When V (110) in contact with MgO (110) (rock salt type) is calculated with r²SCAN+rVV10 with HSE06 band edges, the electron Schottky barrier is 2.28 eV.

When P63/mmc Ti2AlC(0001) on Pnma MoO3(100) is calculated with r²SCAN+rVV10 with HSE06 band edges (remark: this method failed a lab check: a barrier's change between two metals on one substrate), the electron Schottky barrier is 0.185 eV and the hole Schottky barrier is 3.02 eV.

When B$_{4}$C (010) [Cm] with a NbIr$_{3}$ (100) [Pm$\bar{3}$m] overlayer is calculated with r²SCAN+rVV10 with HSE06 band edges (remark: this method failed a lab check: a barrier's change between two metals on one substrate), the electron Schottky barrier is 2.19 eV and the hole Schottky barrier is 1.60 eV.

When Sr$_{3}$V$_{2}$O$_{8}$ (0001) [R$\bar{3}$m] with an Ag (111) [Fm$\bar{3}$m] overlayer is calculated with r²SCAN+rVV10 with HSE06 band edges (remark: this method failed a lab check: a barrier's change between two metals on one substrate), the electron Schottky barrier is 2.47 eV and the hole Schottky barrier is 2.76 eV.